formula	case	functional	remark	core-level Si 2p3/2 binding energy (from the vacuum level of the adsorbate-free surface, calibrated to one measured line) [eV]	core-level Si 2p3/2 binding-energy shift (relative to the substrate's own line) [eV]
adsorbate-free β-Si₃N₄(0001)	Si atom (bonded to H and 3 N, and to N of the surface) of intact adsorbed SiH(NMe2)3, adsorption density 0.67 nm⁻²	HSE06 ΔSCF on r²SCAN+rVV10 geometries	its lab check passed, but had no case like this; the surface is metastable, as it has a lower form; at best metastable, as a reacted form is lower	108.20	1.39